Crystal	Space group	Functional	Result
YPt$_5$	F$\bar{4}$3m	r2SCAN meta-GGA	density of states within about 0.2 eV of the Fermi energy 0.833 states/eV per atom
TlGa$_2$Al$_3$As$_6$	P3m1	GFN1-xTB (tight binding)	mean atomic volume 24.4 Å3/atom
Na2ThBr5Cl	#8	rVV10	formation energy per atom -1.99 eV atom⁻¹
LiTl$_4$Br$_3$I$_2$	C2/m	rev-vdW-DF2	formation energy per atom -1.09 eV atom⁻¹